Computed values

formula & system & functional & remark & reacting Ru-C distance at the transition state [Å] & reacting C-Ti distance at the transition state [Å] \\
\hline
bare TiN(100) & reaction RuCpEt(CO)2 → Ru(C5H5)(CO)2* + Et* (RuCpEt(CO)2 = dicarbonyl(cyclopentadienyl)(ethyl)ruthenium) at a full inhibitor layer of bis(dimethylamino)dimethylsilane (bound by SiMe2(NMe2)2 → SiC4H12N* + C2H6N*; 1.1 per nm²), 1.78 nm² cell & r2SCAN+rVV10 & its electronic state is in doubt; other bonds change too; the inhibitors move aside, over an unknown barrier & 3.00 & 2.77 \\